At the G0W0@ωB97X-D3(BJ)//ωB97X-D3(BJ) level, gaseous GeCl2(py) (name: dichloro(pyridine)germanium) (remark: not checked against measurements) shows an IE of occupied level 17, numbered from the top with degenerate levels merged of 21.7 eV, an IE of occupied level 18, numbered from the top with degenerate levels merged of 23.3 eV, an IE of occupied level 19, numbered from the top with degenerate levels merged of 24.0 eV, an IE of occupied level 20, numbered from the top with degenerate levels merged of 25.4 eV, an IE of occupied level 21, numbered from the top with degenerate levels merged of 26.4 eV and an IE of occupied level 22, numbered from the top with degenerate levels merged of 30.5 eV. According to G0W0@ωB97X-D3(BJ)//ωB97X-D3(BJ), gaseous SiH3(NiPr2) (name: (diisopropylamino)silane (DIPAS)) (remark: not checked against measurements) has an IE of occupied level 17, numbered from the top with degenerate levels merged of 22.4 eV, an IE of occupied level 18, numbered from the top with degenerate levels merged of 23.4 eV, an IE of occupied level 19, numbered from the top with degenerate levels merged of 25.0 eV and an IE of occupied level 20, numbered from the top with degenerate levels merged of 27.8 eV. According to G0W0@ωB97X-D3(BJ)//ωB97X-D3(BJ), gaseous CF3CH=CHCF3 (name: (E)-1,1,1,4,4,4-hexafluoro-2-butene) (remark: not checked against measurements) has an IE of occupied level 17, numbered from the top with degenerate levels merged of 38.6 eV and an IE of occupied level 18, numbered from the top with degenerate levels merged of 41.3 eV.